DFT results

Ni(CO)3(ads) → Ni(CO)2(ads) + CO(ads) on mixed-terminated (Ni/Si) NiSi(111) / rev-vdW-DF2 / Ni–C distance in the transition state, breaking bond: 2.20 Å / absolute value of the transition-state imaginary frequency, frozen slab: 61 cm-1 / net Bader charge of the adsorbate at the transition state: -0.80 e / E_ZPE(TS) − E_ZPE(IS): -0.01 eV
reaction Ni(CH2CHCH2)(Cp)* → Ni(Cp)* + CH2CHCH2* on Si-terminated NiSi2(111) / rev-vdW-DF2 (remark: DFT didn't follow the whole path) / Ni–C distance in the transition state, breaking bond: 2.82 Å / absolute value of the transition-state imaginary frequency, frozen slab: 89 cm-1 / net Bader charge of the adsorbate at the transition state: -0.74 e / E_ZPE(TS) − E_ZPE(IS): -0.05 eV
reaction Ni(EtCp)* → Ni* + (EtCp)* on Ni(111) / rev-vdW-DF2 (remark: the saddle has no imaginary mode on a rigid slab; DFT didn't follow the whole path) / Ni–C distance in the transition state, breaking bond: 2.78 Å / net Bader charge of the adsorbate at the transition state: -0.30 e / E_ZPE(TS) − E_ZPE(IS): -0.10 eV
reaction Ni(CH2CHCH)* → Ni* + CH2CHCH* on Al/Ni-terminated NiAl(110) precovered with 6.4 Al(CH3) per nm², in-plane cell area 0.94 nm² / rev-vdW-DF2 (remark: the barrier may be far too high, as the path may not begin at the reactant's lowest pose; the saddle has no imaginary mode on a rigid slab; the barrier may be too low, as DFT didn't follow the whole path) / Ni–C distance in the transition state, breaking bond: 2.77 Å / E_ZPE(TS) − E_ZPE(IS): -0.05 eV
reaction NiCp2* → Ni(Cp)* + (Cp)* on Ni-terminated δ-Ni2Si(100) (axes b < a < c) precovered with 6.4 CH3 per nm², in-plane cell area 1.57 nm² / rev-vdW-DF2 (remark: a lower path may have been missed; DFT didn't follow the whole path) / Ni–C distance in the transition state, breaking bond: 2.55 Å / absolute value of the transition-state imaginary frequency, frozen slab: 54 cm-1 / net Bader charge of the adsorbate at the transition state: 0.05 e / E_ZPE(TS) − E_ZPE(IS): -0.04 eV